Compound  Symmetry  System  Functional  Remark  Highest phonon wavenumber at q = 0 (without LO–TO splitting) [1/cm]
In₃GaP₂Sb₂  R3m  +3.6% biaxial strain parallel to (0001), zero out-of-plane strain  r2SCAN  without LO-TO splitting  323
Sb₂S₂Se  R-3m  (0001) in-plane biaxial strain of -1.5%  PET-MAD-S 1.6+D3(BJ) (machine-learned potential)  without LO-TO splitting  293